Calculated properties

rhombohedral SrCaNCl (No. 166) was studied in MGGAC, where its effective mass of electrons equals 0.57 m_e. rhombohedral RbBa2AgBr6 (No. 146) was studied in DFT-PBEsol, where its effective mass of electrons equals 0.39 m_e. Within DFT-r2SCAN, monoclinic Ca4Mg2Te5S (No. 12) (remark: doubtful) is found to have an effective mass of electrons of 0.40 m_e. monoclinic Ac4N2S3 (No. 12) was studied in DFT-r2SCAN, where its effective mass of electrons equals 0.92 m_e. rhombohedral NaLu2NbO6 (No. 146) was studied in DFT-PBEsol (remark: doubtful), where its effective mass of electrons equals 2.77 m_e. Within DFT (LDA), ScAsS3Se (P1) is found to have an effective mass of electrons of 0.73 m_e. monoclinic GaAlB2N4 (No. 6) was studied in r2SCAN-L (remark: doubtful), where its effective mass of electrons equals 0.47 m_e. Within r2SCAN-L, tetragonal SnSi2Ge3 (No. 119) is found to have an effective mass of electrons of 0.11 m_e. CsKScBiS4 (P2/m) was studied in r2SCAN+D3(BJ), where its effective mass of electrons equals 0.77 m_e. tetragonal Cs2BaSrCl6 (No. 83) was studied in DFT-r2SCAN, where its effective mass of electrons equals 0.44 m_e. orthorhombic Mg5TeSe4 (No. 71) was studied in DFT-PBEsol (remark: doubtful), where its effective mass of electrons equals 0.28 m_e. monoclinic AlAsO4 (No. 4) was studied in PBEsol+D3(BJ), where its effective mass of electrons equals 0.56 m_e. Within HLE17, cubic CaMgSi (No. 216) is found to have an effective mass of electrons of 0.52 m_e. Within BEEF-vdW, monoclinic PbB2SO2F2 (No. 8) is found to have an effective mass of electrons of 0.70 m_e. MgCdV2O7 (C2) was studied in DFT-PBEsol, where its effective mass of electrons equals 2.31 m_e. Within DFT (LDA), orthorhombic Cu2CaGeS2Te2 (No. 42) (remark: doubtful) is found to have an effective mass of electrons of 0.16 m_e. Within DFT-r2SCAN, orthorhombic MgSiAsP (No. 24) is found to have an effective mass of electrons of 0.35 m_e. tetragonal Rb2ZnH4 (No. 139) was studied in TASK, where its effective mass of electrons equals 0.44 m_e. orthorhombic Ag2TiS3 (No. 36) was studied in AM05, where its effective mass of electrons equals 0.87 m_e. tetragonal AgCu2VSe4 (No. 111) was studied in mBJ (remark: doubtful), where its effective mass of electrons equals 2.88 m_e. Within DFT-PBEsol, monoclinic CdBiS2I (No. 12) is found to have an effective mass of electrons of 0.28 m_e. Within TASK, monoclinic YNbO4 (No. 13) is found to have an effective mass of electrons of 2.13 m_e. Within DFT-r2SCAN, Bi2OTe2 (Cmc21) is found to have an effective mass of electrons of 0.22 m_e. Within r2SCAN-L, CdMg5S5Se (P3m1) is found to have an effective mass of electrons of 0.31 m_e. K3MoO3F3 (R3) was studied in DFT-r2SCAN, where its effective mass of electrons equals 3.08 m_e. half-Heusler NbIrGe was studied in TASK, where its effective mass of electrons equals 0.25 m_e. Within DFT-r2SCAN, CaPtH4 (Immm) is found to have an effective mass of electrons of 0.27 m_e. Within DFT-r2SCAN, CdZn7S7Se (P3m1) is found to have an effective mass of electrons of 0.19 m_e. monoclinic K4Pb2S2TeSe (No. 6) was studied in DFT-PBEsol, where its effective mass of electrons equals 0.39 m_e. Within HLE16, tetragonal Ca2ZnWO6 (No. 87) (remark: doubtful) is found to have an effective mass of electrons of 2.61 m_e. Within rMGGAC, tetragonal LaHgAsO (No. 129) is found to have an effective mass of electrons of 0.27 m_e. monoclinic Sc2STeSe (No. 10) was studied in r2SCAN+rVV10, where its effective mass of electrons equals 0.41 m_e.